Calculated properties

- HfO2 (amorphous, bare surface), surface Hf atom (bonded to 5 O, and to Br of the adsorbate; 1.7 Å below the adsorbate-free surface's top heavy atom) beside reacted HBr (split into Br (on Hf) and H (on O)), surface coverage 0.84 nm⁻²: r2SCAN+rVV10 (remark: one small patch, and a learned potential made the glass; other products may be lower) shortest Hf–O bond length 2.04 angstrom, longest Hf–O bond length 2.21 angstrom, Hf(surface)-Br(adsorbate) bond distance 2.55 angstrom
- hydroxylated α-cristobalite SiO2(101) (single silanols, 4.9 OH/nm²), band of the symmetric C-H stretch of CH3 bonded to In (2 modes per cell) at the reacting site after the step O-SiMe3* + InMe3 → O-InMe2* + SiMe4 (earlier: SiMe3(NMe2) binds at O-H and loses NMe2 as HNMe2), 1.6 nm² per periodic cell: r2SCAN+rVV10 (remark: the product may have lower forms) average interatomic distance in the bonds that stretch 1.091 angstrom, longitudinal interatomic force constant (Cartesian IFC) of the bond 30.9 eV/Å²